Calculated properties

DFT (LDA) predicts that the (110) surface of InBi in F-43m (4.7 Å film) has a surface energy γ of 0.36 J/m^2.
DFT-PBEsol predicts that the (0001) surface plane of D019 WIr3 (4.4 Å thick) has a surface energy γ of 2.88 J/m^2.
PW91 predicts that the (110) surface plane of chalcopyrite-type ZnSiP2 (5.7 Å thick) (remark: doubtful: it includes the strain energy of another functional's geometry) has a surface energy γ of 0.86 J/m^2.
MACE-MPA-0 (machine-learned potential) predicts that the (11-20) surface plane of w-BN (7.6 Å thick) has a surface energy γ of 2.81 J/m^2.
DFT-r2SCAN predicts that the (010) surface plane of PdNi3Si4 in P2_1/m, No. 11 (8.5 Å thick) (remark: doubtful: it includes the strain energy of another functional's geometry) has a surface energy γ of 1.78 J/m^2.
PET-OMAD-S+D3(BJ) (machine-learned potential) gives the (10-10) surface plane of wurtzite MgTe (8.0 Å thick) a surface energy γ of 0.49 J/m^2.
DFT (LDA) gives the (11-20) surface of hcp Al in P63/mmc (8.5 Å film) a surface energy γ of 1.07 J/m^2. Measurements on Al (fcc, Fm-3m) find a mean surface energy of 1.14 J/m².
RPBE predicts that the (100) surface plane of α-ZrSi (13.9 Å thick) (remark: doubtful: it includes the strain energy of another functional's geometry) has a surface energy γ of 2.22 J/m^2.
DFT-PBEsol gives the (010) surface plane of ordered Zr0.5Ti0.5O2 in P2_12_12, No. 18 (5.1 Å thick) (remark: doubtful: it includes the strain energy of another functional's geometry) a surface energy γ of 1.13 J/m^2.
DFT-PBEsol predicts that the (100) surface plane of CoPtGeSi in P2_1, No. 4 (9.6 Å thick) (remark: doubtful: it includes the strain energy of another functional's geometry) has a surface energy γ of 0.97 J/m^2.
DFT-r2SCAN gives the (11-20) surface plane of In2GaP2Sb in P3m1, No. 156 (6.4 Å thick) (remark: doubtful: it includes the strain energy of another functional's geometry) a surface energy γ of 0.53 J/m^2.
DFT-PBE gives the (11-20) surface plane of TiTaAlC in P6_3mc, No. 186 (7.7 Å thick) a surface energy γ of 2.71 J/m^2.
DFT-PBE predicts that the (11-20) surface of RuCuAl4 in R-3m (8.2 Å film) (remark: doubtful: it includes the strain energy of another functional's geometry) has a surface energy γ of 1.36 J/m^2.
DFT (LDA) predicts that the (010) surface of TiNiGe in Pnma (7.5 Å film) (remark: doubtful: it includes the strain energy of another functional's geometry) has a surface energy γ of 2.60 J/m^2.
MS2 predicts that the (111) surface plane of purple plague (AuAl2) (3.5 Å thick) (remark: doubtful: it includes the strain energy of another functional's geometry) has a surface energy γ of 1.05 J/m^2.
DFT-r2SCAN predicts that the (100) surface plane of FeB2 in Pnma, No. 62 (11.9 Å thick) has a surface energy γ of 2.82 J/m^2.